With DFT-PBEsol, we obtain for SrCaCo$_2$O$_5$ [Pmmm, No. 47] (-1.6% biaxial strain in the (001) plane) a lattice parameter a of 3.525 Å, a unit-cell parameter b of 5.281 Å, a unit cell dimension c of 5.453 Å, a ρ$_{calc}$ of 5.327 g/cc, a nearest-neighbor distance averaged over all atoms of 1.969 Å and a minimum first-shell distance around O of 1.762 Å. Experiment gives Li (Fm-3m) a = 4.388 Å (γ, fcc, cold-worked, below -201 C) and a density of 0.5445 g/cm³ (ccp, 78 K). Calculations on face-centered cubic lithium with DFT-PBEsol yield a lattice parameter a of 4.322 Å, a ρ$_{calc}$ of 0.571 g/cc, a nearest-neighbor distance averaged over all atoms of 3.056 Å, a minimum first-shell distance around Li of 3.056 Å and a longest Li bond length in the first coordination shell of 3.056 Å. With PBE+D3(BJ), we obtain for Mo$_2$S$_3$Te [P3m1, No. 156] (P3m1 order with 20% unlike pairs) a lattice parameter a of 3.230 Å, a unit cell dimension c of 12.46 Å, a ρ$_{calc}$ of 6.131 g/cc and a nearest-neighbor distance averaged over all atoms of 2.458 Å. Calculations on AgCdInSb$_2$ [Cmc2$_1$, No. 36] (+1% biaxial strain in the (001) plane) with DFT-PBE yield a lattice parameter a of 4.347 Å, a unit-cell parameter b of 17.43 Å, a unit cell dimension c of 7.019 Å, a ρ$_{calc}$ of 7.228 g/cc, a nearest-neighbor distance averaged over all atoms of 2.945 Å and a minimum first-shell distance around In of 2.993 Å. Calculations on WMo$_3$Te$_8$ [Imm2, No. 44] (+2.4% uniaxial strain along [010]) with rev-vdW-DF2 yield a lattice parameter a of 3.530 Å, a unit-cell parameter b of 28.81 Å, a unit cell dimension c of 6.114 Å, a ρ$_{calc}$ of 7.972 g/cc, a nearest-neighbor distance averaged over all atoms of 2.733 Å and a minimum first-shell distance around W of 2.735 Å. With DFT-PBE, we obtain for Ni$_4$GeSi$_3$ [R3, No. 146] (-2% biaxial strain in the (0001) plane) a lattice parameter a of 6.305 Å, a unit cell dimension c of 8.204 Å, a ρ$_{calc}$ of 6.908 g/cc, a nearest-neighbor distance averaged over all atoms of 2.364 Å, a minimum first-shell distance around Ge of 2.463 Å and a longest Ge bond length in the first coordination shell of 2.507 Å. Calculations on NbWMo$_2$Se$_8$ [Pmm2, No. 25] (-1.5% biaxial strain in the (010) plane) with PBE+D3(BJ) yield a lattice parameter a of 3.264 Å, a unit-cell parameter b of 12.66 Å, a unit cell dimension c of 5.658 Å, a ρ$_{calc}$ of 7.816 g/cc, a nearest-neighbor distance averaged over all atoms of 2.529 Å and a minimum first-shell distance around W of 2.525 Å. With DFT-PBEsol, we obtain for In$_2$GaAlO$_6$ [R3, No. 146] a lattice parameter a of 5.177 Å, a unit cell dimension c of 14.05 Å, a ρ$_{calc}$ of 6.451 g/cc, a nearest-neighbor distance averaged over all atoms of 1.964 Å, a minimum first-shell distance around In of 2.102 Å and a longest In bond length in the first coordination shell of 2.294 Å.